DFT results

Task: estimate the DFT-r2SCAN result for FeCoNi₂ (space group P4/mmm, no. 123).
Answer: calculated density 8.87 g/cm³, formation energy with respect to competing phases 23 meV per atom, cohesive energy 4.78 eV/atom and N(E_F) 0.59 per eV per atom

Task: estimate the DFT-r2SCAN result for Cd₃ZnO₄ (space group Pmn2₁, no. 31).
Answer: net spin moment 0.00 Bohr magnetons per atom

Q: What does DFT-HSE06 give for Cs₈NiAu₈I₁₅Br₈ (space group P1, no. 1)?
A: The calculated energy gap is 0.00 eV.

Q: What does DFT-r2SCAN give for Fe₅Ni₄ (space group I4/mmm, no. 139)?
A: The cell volume per atom is 11.2 Å3/atom.